{"compound": "K3NiBrF6", "space_group": "P4/mbm", "method": "r2SCAN+U", "number of electrons in occupied 3p states per K atom": 6.0, "occupied K 3p band center relative to the valence band maximum [eV]": -10.98, "number of electrons in occupied 3d states per Ni atom": 7.7, "occupied Ni 3d band center relative to the valence band maximum [eV]": -4.75, "number of electrons in occupied 4p states per Br atom": 5.8, "occupied Br 4p band center relative to the valence band maximum [eV]": -0.26}
{"compound": "elpasolite Cs₂KCeF₆", "method": "hybrid DFT (HSE06)", "calculated direct band gap [eV]": 3.69}
{"compound": "Y₂HfAl₉", "space_group": "P4/mmm, no. 123", "method": "DFT (r2SCAN)", "ħω_p [eV]": 5.03, "RMS Fermi velocity [×10⁵ m/s]": 8.65, "product of electrical resistivity ρ and carrier mean free path λ [×10⁻¹⁶ Ω m²]": 18.9, "ω_p,min [eV]": 4.81, "largest principal value of ω_p [eV]": 5.14, "product of resistivity and electron mean free path along the most favourable axis [×10⁻¹⁶ Ω m²]": 17.5}
{"compound": "SrIrIn₆", "space_group": "Pmma, no. 51", "method": "DFT (r2SCAN)", "DOS at E_F with SOC [per eV per atom]": 0.26}